First-principles data

(010)-oriented monoclinic Bi$_{2}$Te$_{2}$Se surface in P2$_{1}$/m, No. 11, 8.7 Å thick
functional: DFT-HSE06
E$_{surf}$: 0.2 J m⁻²

(100)-oriented orthorhombic Ag$_{5}$Se$_{2}$S surface in Imm2, No. 44, 6.6 Å thick
functional: DFT-HSE06
remark: doubtful: it includes the strain energy of another functional's geometry
E$_{surf}$: 0.2 J m⁻²

(010)-oriented monoclinic ordered Zr$_{0.5}$Ti$_{0.5}$Si$_{0.5}$Ge$_{0.5}$ surface in Pm, No. 6, 12.9 Å thick
functional: PET-OMat-S (machine-learned potential)
E$_{surf}$: 1.6 J m⁻²

BaRhIn2 in Cmcm, (001) surface, 12.0 Å film
functional: DFT-PBEsol
E$_{surf}$: 0.9 J m⁻²